{"compound": "Ag₂GaBSe₄", "space_group": "I4̄, no. 82", "method": "r²SCAN", "enthalpy of formation [eV per atom]": -0.33}
{"compound": "Ba3Y4O9", "space_group": "R32", "method": "r2SCAN+rVV10", "cell volume per atom [Å^3/atom]": 16.9}
{"compound": "HfZr₂O(0 0 1) surface", "space_group": "C2/c, no. 15", "method": "r²SCAN", "specific surface energy [J/m^2]": 1.94}
{"compound": "MgZn2Se3", "space_group": "Imm2", "system": "(010) surface", "method": "the study of adsorption in HSE06 (starting from r2SCAN+rVV10's structures)", "E_ad of O using HSE06 [eV]": 2.03, "E_ad of S using HSE06 [eV]": 0.95, "HSE06 adsorption energy of O relative to that of S [eV]": 1.083}
{"compound": "CdSe", "space_group": "Fm-3m", "system": "(100) surface", "method": "r²SCAN", "specific surface energy [J/m^2]": 0.27}
{"compound": "K₈Ag₈Bi₇RhCl₄₀(1 0 1̄) surface", "space_group": "P1̄, no. 2", "method": "r²SCAN", "IP [eV]": 6.45}
{"compound": "Nb₅Pt₃", "space_group": "Cmmm, no. 65", "system": "neutral Nb vacancy (V_Nb), μ_Nb at the Nb-rich limit", "method": "r²SCAN", "energy of formation [eV]": 1.94}
{"compound": "Ti₆AuGa", "space_group": "Pm3̄, no. 200", "method": "r²SCAN", "K_0 [GPa]": 131}
{"compound": "CoF2", "space_group": "P42/mnm", "experimental value": "density = 4.46 g/cm³ (298 K)", "method": "r2SCAN+U", "density [g/cm3]": 4.59, "energy relative to competing phases [meV atom⁻¹]": -343}
{"compound": "Mg₂RhZn₃", "space_group": "R3̄m, no. 166", "method": "r2SCAN+rVV10", "magnetic moment per atom [μB/atom]": 0.00}
{"compound": "PuPd8", "space_group": "I4/mmm", "system": "(110) surface", "method": "r²SCAN", "specific surface energy [J/m^2]": 1.56}
{"compound": "Sr₈V₆O₁₉", "space_group": "C2/m, no. 12", "method": "r²SCAN", "cell volume per atom [Å^3/atom]": 12.6}